When Cs5HBr4 (C2/m) is calculated with DFT-r2SCAN, the average electronic part of the relative permittivity is 2.508 and the polarization-averaged long-wavelength refractive index is 1.584.
We ran DFT-r2SCAN on Y2GaN3 (Immm) and found that its average electronic part of the relative permittivity is 8.513 and its polarization-averaged long-wavelength refractive index is 2.918.
When K2HfCl2I4 (C2/m) ([001] axis strained uniaxially by -2.4%) is calculated with DFT-r2SCAN, the average electronic part of the relative permittivity is 3.530 and the polarization-averaged long-wavelength refractive index is 1.879.
When CsLiI2 (Immm) is calculated with AK13, the average electronic part of the relative permittivity is 2.592 and the polarization-averaged long-wavelength refractive index is 1.610.
When CsNaC2 (Pmmn) is calculated with DFT-r2SCAN, the average electronic part of the relative permittivity is 2.905 and the polarization-averaged long-wavelength refractive index is 1.704.
When KPd2H (Fd-3m) is calculated with DFT-PBEsol (remark: doubtful), the average electronic part of the relative permittivity is 15.60 and the polarization-averaged long-wavelength refractive index is 3.950.
We ran AM05 on CsRbCaCl4 (I4mm) and found that its average electronic part of the relative permittivity is 2.507, its polarization-averaged long-wavelength refractive index is 1.583 and its extraordinary minus ordinary refractive index is 0.002.
We ran DFT-PBEsol on Al3As2Sb (Imm2) (remark: doubtful) and found that its average electronic part of the relative permittivity is 10.49, its orientation-averaged phonon thermal conductivity at 300 K is 35.03 W/mK, its lattice thermal conductivity (κ_xx + κ_yy + κ_zz)/3 at 300 K with one isotope per element is 35.50 W/mK and its polarization-averaged long-wavelength refractive index is 3.239.
We ran AK13 on Mg3Zn2S3Se2 (R3m) and found that its average electronic part of the relative permittivity is 4.054, its polarization-averaged long-wavelength refractive index is 2.014 and its extraordinary minus ordinary refractive index is -0.069.
We ran DFT-PBEsol on Cd2MgZn3Te6 (P1) (remark: doubtful) and found that its average electronic part of the relative permittivity is 8.356 and its polarization-averaged long-wavelength refractive index is 2.891.
When Ba6BiSb2Br3 (C2/m) is calculated with DFT-r2SCAN (remark: doubtful), the average electronic part of the relative permittivity is 5.982 and the polarization-averaged long-wavelength refractive index is 2.446.
When Pb2CdS3 (Immm) (+3% (001) biaxial strain) is calculated with DFT-PBEsol (remark: doubtful), the average electronic part of the relative permittivity is 14.19 and the polarization-averaged long-wavelength refractive index is 3.767.
When Ca2Al3GaTe8 (Pm) is calculated with DFT-PBEsol (remark: doubtful), the average electronic part of the relative permittivity is 9.249 and the polarization-averaged long-wavelength refractive index is 3.041.
Experimentally, unstrained SiO2 (quartz, P3121) has a refractive index of 1.553 (at 589.3 nm, 293 K). Experimentally, unstrained SiO2 (α-quartz, P3121) has an electronic permittivity of 2.4. When SiO2 (Ibam) (-3.6% strain along the [100] axis, no transverse cell relaxation) is calculated with r2SCAN+D4, the average electronic part of the relative permittivity is 2.396 and the polarization-averaged long-wavelength refractive index is 1.548.
We ran DFT-PBEsol on Ba2TiPbO6 (Amm2) (remark: doubtful) and found that its average electronic part of the relative permittivity is 5.884 and its polarization-averaged long-wavelength refractive index is 2.426.
We ran DFT-PBEsol on ZnAl2Se2S2 (P2) and found that its average electronic part of the relative permittivity is 6.036 and its polarization-averaged long-wavelength refractive index is 2.457.
Experiment gives unstrained Ga2S3 (γ, F-43m) an electronic permittivity of 5.8 (298 K, infrared reflectivity). We ran r2SCAN+D4 on monoclinic Ga2S3 (+1.2% (001) biaxial strain) and found that its average electronic part of the relative permittivity is 5.386 and its polarization-averaged long-wavelength refractive index is 2.321.
When Ti2Si5C7 (R3m) is calculated with DFT-PBEsol (remark: doubtful), the average electronic part of the relative permittivity is 10.70 and the polarization-averaged long-wavelength refractive index is 3.271.
We ran DFT-PBEsol on MgCdZn4Se2Te4 (C222) (shear strain of +1.2% between the [100] and [010] directions) (remark: doubtful) and found that its average electronic part of the relative permittivity is 8.025 and its polarization-averaged long-wavelength refractive index is 2.833.
We ran DFT-PBEsol on MgCd2HgS4 (Pm) (+2.4% strain along the [001] axis, no transverse cell relaxation) (remark: doubtful) and found that its average electronic part of the relative permittivity is 6.304 and its polarization-averaged long-wavelength refractive index is 2.511.
When In2PAs (I-42d) is calculated with AK13 (remark: doubtful), the average electronic part of the relative permittivity is 9.352 and the polarization-averaged long-wavelength refractive index is 3.058.
We ran DFT-PBEsol on NaAgLiRhH6 (P3m1) and found that its average electronic part of the relative permittivity is 4.122, its polarization-averaged long-wavelength refractive index is 2.030 and its extraordinary minus ordinary refractive index is -0.355.
When PbB2ZrS6 (R-3) is calculated with DFT-r2SCAN, the average electronic part of the relative permittivity is 7.856 and the polarization-averaged long-wavelength refractive index is 2.803.